First-principles data

crystal & space group & case & method & result \\
\hline
CSc₅Se₄ & I4/m & S on the Se site (S(Se)), substituted fraction x = 1/12 & r2SCAN & unit-cell parameter a 8.429 angstrom; unit-cell parameter c 5.310 angstrom; ⟨d⟩ from the doped site to its 6 NNs 2.683 angstrom; per-atom volume change ΔV/V0 -0.864 % \\
Ga2Te5 & I4/m & Ag substituting for Ga, 1 in 8 & r2SCAN & unit-cell parameter a 8.027 angstrom; unit-cell parameter c 7.029 angstrom; ⟨d⟩ from the doped site to its 4 NNs 2.774 angstrom; per-atom volume change ΔV/V0 -1.289 % \\
CuMgP & P4/nmm & Si on the P site (Si(P)), doped with 6.25% silicon & r2SCAN & unit-cell parameter a 3.835 angstrom; unit-cell parameter c 6.125 angstrom; ⟨d⟩ from the doped site to its 9 NNs 2.582 angstrom; per-atom volume change ΔV/V0 0.324 % \\
pyrite-type GeN₂ & - & Si on the N site (Si(N)), substituted fraction x = 1/16 & r2SCAN & unit-cell parameter a 4.808 angstrom; average distance from the dopant atom to the nearest neighboring atom 1.668 angstrom; per-atom volume change ΔV/V0 8.213 % \\